formula; space group; case; method; remark; result
Nb2AuSn; I4/mmm, no. 139; -; r²SCAN; -; "main component Vzz of the EFG tensor at Au -22.9 ×10²¹ V/m²; EFG asymmetry parameter η at the Au site 0.00"
La3AlCrS7; P21, no. 4; -; HSE06; -; calculated band gap 2.07 eV
SrSn2As2 (0001) [R-3m]/PdSe (110) [P42/mbc] junction; -; -; r2SCAN+rVV10; -; "shortest nearest-neighbour distance across the interface 2.88 angstrom; dipole potential step across the interface -1.82 eV"
Ag2Te2O7; Imma; -; GW (G0W0 from HSE06); -; calculated band gap 1.41 eV
Sb2OSe2; C2/m; -; r2SCAN+rVV10; -; "square root of the per-axis mean-square displacement (MSD) of Sb at 298 K 0.122 angstrom; square root of the per-axis mean-square displacement (MSD) of O at 298 K 0.116 angstrom; square root of the per-axis mean-square displacement (MSD) of Se at 298 K 0.110 angstrom"
MnAuZn4; P6/mmm, no. 191; recoil-free γ-ray resonance absorption by gold-197; r²SCAN; -; "electric quadrupole splitting at the gold nucleus -1.09 mm/s; main component Vzz of the EFG tensor at Au -10.2 ×10²¹ V/m²; EFG asymmetry parameter η at the Au site 0.00"
Ga4SnO7; Pmn21; Cl on O's site, site 4b at 0.14 0.18 0.65, in the growth that favours it most; r2SCAN with HSE06 band edges; -; energy of defect formation with the Fermi level at the gap centre 0.09 eV
Rb2NaCaF6; Fm-3m, no. 225; -; HSE06; -; magnitude of the largest F magnetic moment within atomic spheres 0.17 μB
FePd9Bi2; P4/mmm, no. 123; -; r2SCAN+SOC; -; "orbital contribution to the Fe magnetic moment with spins oriented along the c axis 0.046 μB; Fe orbital magnetic moment (spin quantization axis along a) 0.066 μB"
beta-CaB4O7; -; -; r²SCAN; -; electron polaron effective mass 11 m_0
KPbFeOF6; P21/m; -; r2SCAN+U; -; separation of the two highest valence bands in the VBM spin channel 0.01 eV
Sr3SeO6; P21/c, no. 14; p-type carriers; r2SCAN+SOC; The holes are so heavy that they may hop rather than move in bands, which the calculation assumes; "largest ratio of power factor to scattering time at room temperature 9.5 ×10¹⁰ W/(m K² s); largest ratio of power factor to scattering time at 600 K 12 ×10¹⁰ W/(m K² s)"
BaSn2O3; C2/c, no. 15; -; r2SCAN+SOC; -; thermoelectric power of the undoped crystal at 600 K -103 μV/K
NaMnGeF5; C2/c, no. 15; -; r2SCAN+SOC; -; "magneto-crystalline anisotropy energy density K_MCA 0.0061 MJ/m³; MAE 0.0046 meV per magnetic atom"
ordered Ge0.5Si0.5S2; I-4, no. 82; -; r²SCAN; -; "√⟨u_c²⟩ of Ge at 298 K 0.094 angstrom; rms vibrational amplitude of germanium in a direction perpendicular to c at 298 K 0.096 angstrom; √⟨u_c²⟩ of Si at 298 K 0.092 angstrom; rms vibrational amplitude of silicon in a direction perpendicular to c at 298 K 0.096 angstrom; √⟨u_c²⟩ of S at 298 K 0.119 angstrom; rms vibrational amplitude of sulfur in a direction perpendicular to c at 298 K 0.107 angstrom"
Sr3AlGe2; Pnma, no. 62; -; r²SCAN; -; "main component Vzz of the EFG tensor at Al 0.97 ×10²¹ V/m²; EFG asymmetry parameter η at the Al site 0.06; Al NQCC (absolute value) 3.45 MHz; highest Al NQR frequency 1.04 MHz"